| Crystal | Space group | Functional | Result |
|---|---|---|---|
| MgAlPO | Cmc2_1 | r2SCAN+rVV10 | density 2.71 g/cm³; energy above competing phases 87 meV/atom; cohesive energy 4.78 eV/atom |
| Co2IrAl4 | P4/mmm | r²SCAN | spin polarisation of a current along its best direction 5 %; largest altermagnetic splitting 0.47 eV; mean altermagnetic splitting 0.075 eV; lead of the best altermagnetic order over the best other 0.0 meV per magnetic atom |